{"compound": "orthorhombic NiGe", "space_group": "Pnma", "system": "-2% uniaxial strain along [001]", "method": "DFT-r2SCAN", "first-shell Ni bond distance (max.) [Å]": 2.785, "mean lateral strain ε_lat [%]": 0.627}